Calculations on a (010)-oriented surface of MoP2 (molybdenum diphosphide) (Cmc2_1) (16.8 Å film) with r2SCAN yield a work function of 4.9 eV. With PBE, we obtain for NbVN2 (Pmma) a lattice constant a of 5.378 Å, a lattice constant b of 2.899 Å and a lattice constant c of 5.005 Å. Calculations on an atomically thin sheet of B2PN with LDA yield an ionization potential of 5.0 eV. With PBEsol, we obtain for Pb substituting for Re in Ti2ReB2 (P4/mbm) (1 in 6) a lattice constant a of 5.923 Å, a lattice constant c of 3.195 Å, a mean distance from the doped site to its 12 nearest neighbours of 2.700 Å and a change in volume per atom of 2.548 %. With SevenNet-0 (machine-learned potential), we obtain for LaYAg2W4O16 (C2) a bulk modulus of 75 GPa. With PBEsol, we obtain for a sheet of SnScSbTe4 a mean distance to the nearest neighbour of 2.921 Å, a height between the outermost atoms of 11.02 Å, a lattice constant a of 4.205 Å, a lattice constant b of 7.309 Å and a mean distance from Sc to its 6 nearest neighbours of 2.939 Å. Calculations on a neutral Si monovacancy in α-thorium disilicide (30-atom cell) with r2SCAN yield a mean outward shift of the defect site's first shell of neighbours of -0.151 Å and a largest shift of a host atom of 0.166 Å. Calculations on a (11-20)-oriented surface of Cd3SeTe2 (P3m1) (9.2 Å film) with revPBE+D3 yield an electron affinity of 3.9 eV. With PET-OMat-S (machine-learned potential), we obtain for an atomically thin sheet of Sn3GeTe3SSe4 (remark: doubtful: the cell and its end members may not have kept one structure) an energy of mixing from Sn3GeS4Se4 and Sn3GeTe4Se4 as such sheets of 1.605 meV/atom. Calculations on the (010) surface of TiSiN2O (Cc) (5.8 Å film) with LDA yield a theoretical band gap of 1.9 eV. Calculations on a neutral Si monovacancy in MgZnSiO4 (Imma) (28-atom cell) with PBE+D3 yield a net spin moment of the cell of 4 μB and a largest spin moment on one atom of 0.769 μB. Calculations on Ba2ZrSnO6 (Fm-3m) with PBEsol yield a formation energy of -2.9 eV per atom.